First-principles data

1. In3AlNAs3 (space group Cm, monoclinic): MACE-MPA-0 (machine-learned potential) mean atomic volume 24 Å^3/atom
2. RbCdP (space group P6_3/mmc, hexagonal): PET-OMAD-S (machine-learned potential) heat of formation -0.3 eV per atom
3. ScWF6 (space group Fm-3m, cubic): SevenNet-0 (machine-learned potential) Hill shear modulus 24.08 GPa, modulus of elasticity (Hill average) 65.15 GPa, elastic stiffness coefficient c11 167.9 GPa, elastic stiffness coefficient c12 26.73 GPa, elastic stiffness coefficient c44 9.35 GPa, polycrystalline Poisson's ratio ν (Hill average) 0.353
4. Ca2AuCuP2 (space group P-6m2, hexagonal), biaxial ε_∥ = +1%, (10-10) plane: PBEsol lowest zone-center optical phonon frequency (negative if imaginary) 69.74 1/cm
5. wurtzite SiGe (space group P63mc): LDA mean atomic volume 21 Å^3/atom
6. La2Rh4NiPdB2 (space group I4/mmm), +3% uniaxial strain along [001]: HISS (remark: without LO-TO splitting) highest optical phonon frequency at Γ 609 1/cm
7. beta-SrGeP2O8, uniaxially strained by -1% along [010]: r²SCAN+D3(BJ)-ATM ⟨ε_∞⟩ 2.797, long-wavelength index of refraction (isotropic average) 1.672
8. LaBiO2Se (space group P2_1/m, monoclinic), uniaxially strained by -1.5% along [001]: r2SCAN total energy per atom referenced to zero strain 1.685 meV per atom, uniaxial normal stress (compression negative) -1.697 GPa